Q: What does HSE06 on r²SCAN geometries give for an In atom (neighbours O at 2.06, 2.06, 2.14, 2.25 and 2.26 Å; nearest metal Ga at 2.89 Å; 2.01 Å from the defect) at an O vacancy with one H 3.4 Å away (charge 0; as H on metal; the missing O was bonded to 2 In and 2 Ga; the metals nearest to the vacant site are Ga at 1.9 Å, In at 2.0 Å, Zn at 2.2 Å, Ga at 2.9 Å and Zn at 3.7 Å) in amorphous InGaZnO_x (In/Ga/Zn molar ratio 3/2/1) (remark: not checked against measurements; a learned potential made the glass; this method's Ga and In couplings were 30 to 70% too small in two measured radicals; the isotropic part lacks core polarization; this form is never the stable one in HSE06)?
A: The a_iso(¹¹⁵In) is 398 MHz, the principal hyperfine parameter A_ii of ¹¹⁵In (smallest in magnitude) is 372 MHz, the ¹¹⁵In A-tensor principal value (middle by absolute value) is 376 MHz and the ¹¹⁵In A-tensor principal value (largest by absolute value) is 446 MHz.

Q: What does DFT-PBEsol give for the band of the antisymmetric Si-O stretch of O bonded to two Si (one mode per cell) at the reacting site before the step O-SiMe3* + WF6 → O-WF5* + SiMe3F (earlier: SiMe3(NMe2) binds at O-H and loses NMe2 as HNMe2) on low-cristobalite SiO2(101) (single-silanol coverage: 4.9 nm⁻²) (cell area 1.6 nm²)?
A: The ⟨d⟩ of the stretching bonds is 1.637 angstrom.

Task: estimate the PBEsol ΔSCF on HSE06 geometries result for a Si atom (bonded to 3 N at 1.71 to 1.79 Å and 1 Se at 2.27 Å; bonded to the added Se; 2.1 Å into the amorphous Si3N4 from the interface at the metal face (0001) of Al0.25Ga0.75N) at an N dangling bond (backed by two Si and one Al) with Se in place of the N (charge 0; 1.4 Å into the amorphous Si3N4 from the interface at the metal face (0001) of Al0.25Ga0.75N) in a stack of Si3N4 on polar Al0.25Ga0.75N surfaces (remark: atoms' shifts narrowly missed their lab check; one small model of the interface; the frozen core made Si's shifts 12% too large in test molecules).
Answer: core-level shift (CLS) of Si 2p from its mean binding energy inside the pristine (defect-free) amorphous Si3N4 -0.26 eV, ΔE_init(Si 2p) relative to the mean binding energy inside defect-free a-Si3N4 0.04 eV and core-hole screening part of the silicon 2p XPS peak shift from the mean position inside the defect-free amorphous Si3N4 layer -0.30 eV

Q: What does DFT (LDA) give for a parallel bilayer of MgBr2 along the sliding pathway from AbC/AbC to AbC/BcA stacking (bottom-up stacking notation, uppercase anions) (remark: not checked against measurements; the LDA lacks long-range dispersion)?
A: The binding energy between the layers in AbC AbC stacking is 7.01 meV/Å².

Q: What does LAK on r²SCAN geometries give for an H atom (neighbours Ga at 1.67 Å (which has 4 O), Ga at 1.90 Å (4 O); nearest O at 2.28 and 2.36 Å) at an O vacancy holding two H (charge 0; as two H on metals; the missing O was bonded to 3 Ga; nearest metals Ga at 2.0 Å, Ga at 2.1 Å, Ga at 2.5 Å, Ga at 3.4 Å and In at 3.5 Å) in amorphous In-Ga oxide (In:Ga = 1:5) (remark: such values missed their lab check, which had only other elements; a learned potential made the glass)?
A: The ²H QCC (C_Q) is 0.049 MHz and the EFG asymmetry parameter η is 0.62.

Task: estimate the DFT-r2SCAN result for cleavage on the (111) plane of cubic lead (Pb) (Fm-3m) (remark: this method missed its lab check; leaves out plastic flow and lattice trapping).
Answer: minimum Griffith mode-I fracture toughness over crack-front directions 0.146 MPa m^0.5 and maximum Griffith mode-I fracture toughness over crack-front directions 0.151 MPa m^0.5

Q: What does RPBE//rev-vdW-DF2 give for cleavage of SiH2I2* into SiHI2* + H* on a TaSi2(10-12) slab terminated by Si and pre-covered by 7.9 CH3O per nm² (surface cell area 1.53 nm²) (remark: the surface itself rearranges; the layer rearranges into a lower form than its reference; an adsorbed state may be short-lived; it may split as it lands; the layer has a lower arrangement that the search missed; counts from the reactant's rearranged layer; the top may be too high, as its layer is in a higher form than the reactant's; the search may have missed a lower arrangement of the layer; may include a further rebuilding of the surface; the reactant is unbound in this method, so this means little)?
A: The activation energy from the adsorbed reactant is 2.74 eV.

Q: What does DFT-HSE06 give for B on Si's site next to Be on Si's site in 4H-SiC (P63mc) (in its lowest form at each charge) (remark: not checked against measurements)?
A: The trace of the relaxation volume tensor for q = -1, E_F at the VBM is -5.8 Å^3, the relaxation volume in charge state -1 with the Fermi level at the conduction band minimum is -6.1 Å^3, the dΔE_f/dε for (001) in-plane biaxial strain (positive in tension), q = -1, ε_F = 0 at the VBM is 201 meV/%, the strain sensitivity of the defect formation energy under [100] uniaxial tensile stress, signed minimum over orientations (q = -1, Fermi level at VBM) is 49 meV/% and the maximum strain derivative of the defect formation energy over orientations, uniaxial tension along [100], charge state -1, Fermi level at the VBM is 110 meV/%.

Task: estimate the binary-encounter-Bethe (BEB) theory on G0W0 levels//ωB97X-D3(BJ) result for gaseous CHBr (name: bromomethylene) (remark: not checked against measurements; a ground state's spin is unsure).
Answer: rate coefficient for ionization by electron impact (Maxwell–Boltzmann distribution, k_BT_e = 2 eV) 2.1e-16 m³/s, rate coefficient for ionization by electron impact (Maxwell–Boltzmann distribution, k_BT_e = 3 eV) 1.7e-15 m³/s, rate coefficient for ionization by electron impact (Maxwell–Boltzmann distribution, k_BT_e = 5 eV) 1e-14 m³/s and rate coefficient for ionization by electron impact (Maxwell–Boltzmann distribution, k_BT_e = 10 eV) 5.1e-14 m³/s

Q: What does r²SCAN+rVV10//rev-vdW-DF2 give for the reaction SiH3CH3* → CH3* + SiH3* on Si-terminated Mo3Si(110) precovered with 7.4 Br per nm² (1.35 nm² cell) (remark: the same calculation in rev-vdW-DF2 missed its lab check on clean surfaces' barriers)?
A: The activation energy from the adsorbed reactant is 1.26 eV and the E_TS relative to the gas-phase reactant is 1.02 eV.

Task: estimate the rev-vdW-DF2 on r²SCAN+rVV10 geometries result for the reaction Si-O + H2O → Si-OH + H-O of one molecule with one Si-O bond in amorphous TiSi2O6 (mean over 3 typical bonds) (remark: barely checked against measurements; a learned potential made the glass; probably about 0.2 eV too low, to judge by coupled cluster on molecules; the search is unsure in glasses with a metal; at some sites the attacked bond doesn't fully break; at some sites a higher saddle may lie on the way; at some sites it includes the molecule's move from another atom, where it may react more easily).
Answer: reaction barrier measured from the molecule's most stable state beside the bond 1.63 eV

Task: estimate the RPBE//rev-vdW-DF2 result for the reaction MoHCp(CO)3* → MoH(CO)3* + (Cp)* on Mo(110) precovered with 9.1 NH per nm² (1.75 nm² cell) (remark: an adsorbed state may be short-lived; it may split as it lands; the layer has a lower arrangement that the search missed; the barrier may be far too high, as the path may not begin at the reactant's lowest pose; only an estimate, as no saddle converged).
Answer: activation energy from the adsorbed reactant 2.92 eV